{"formula": "Ni(tmeda)(CH3)Cl adsorbed on Al/Ni-terminated NiAl(110)", "case": "tmeda: tetramethylethylenediamine", "xc": "rev-vdW-DF2", "remark": "a bond is so stretched that an adsorbate may be little more than its pieces", "d(Ni_ads–Al_surf), shortest [Å]": 2.46, "d_min(Ni_ads-Ni_surf) [Å]": 2.67, "d(C_ads–Al_surf), shortest [Å]": 2.22, "d(Cl_ads–Al_surf), shortest [Å]": 2.27, "internal Ni-C bond length of the adsorbate [Å]": 1.99, "length of the longest C-N bond within the adsorbed species [Å]": 1.48}